Calculated properties

compound	symmetry	case	theory	remark	stretching force constant between F and As (the nearest As) [eV/Å²]	stretching force constant between F and Ga (the nearest Ga) [eV/Å²]	stretching force constant between F and As (the 2nd nearest As) [eV/Å²]	stretching force constant between F and Ga (the 2nd nearest Ga) [eV/Å²]	stretching force constant between F and Ga (the 3rd nearest Ga) [eV/Å²]
zinc-blende gallium monoarsenide	F-43m	F_i, net charge +1 e	r2SCAN	rough, as an atom is too loosely held to be harmonic; its structure depends on the supercell's size	8.6	5.7	1.6	0.7	0.7